Simulation summary

LAK on r2SCAN geometries predicts that a Zn atom (neighbours O at 1.92, 1.92, 2.09 and 2.32 Å; nearest metal Zn at 2.83 Å; 2.21 Å from the defect) at an O vacancy (charge +1; the missing O was bonded to 1 In, 1 Ga and 2 Zn; nearest metals Ga at 1.9 Å, Zn at 2.2 Å, Zn at 2.3 Å, In at 2.4 Å and Zn at 3.3 Å) in amorphous InGaZnO4 (remark: a learned potential made the glass; it may ionize in a larger cell; this form is never the stable one in HSE06) has a s contribution to the local spin moment in the PAW sphere of 0.005 electrons, a p-electron spin moment of the atom within its PAW sphere of 0.011 electrons and a d component of the site-projected spin magnetisation (PAW sphere) of 0.016 electrons.